Calculated properties

bixbyite In2O3(111) ALD starting surface with 3.4 bridging hydroxyls (OH) per nm², reaction O-H* + Sn(tBu)(NMe2)3 → O-Sn(tBu)(NMe2)2* + HNMe2 (first ligand exchange), 1.78 nm² cell / r2SCAN+rVV10 / d_Sn-O (new bond, final state) 2.02 Å
hydroxylated α-Al2O3(0001), with 15.3 bridging OH per nm², reaction O-H* + Sn(OMe)4 → O-Sn(OMe)3* + MeOH (first ligand exchange), 1.37 nm² cell / r2SCAN+rVV10 / d_Sn–O (newly formed bond, final state) 2.00 Å